[DFT (LDA)] WMoS4, ultrathin sheet: valence band maximum below the vacuum level = 6.09 eV
[rigid-ion Morse (force field)] MgCaSrBaSi2O8 in P3m1, +3% uniaxial strain along [0001]: mean atomic volume = 13.4 Å^3/atom
[WC] Ti3NbO8 in P2/m, -0.5% biaxial strain in the (010) plane (remark: doubtful): electronic DOS in a window of about ±0.4 eV centered on the Fermi energy = 0.326 states/eV per atom
[PBEsol0] AlScY2O6 in P-6m2, at 9 GPa: calculated electronic band gap = 5.63 eV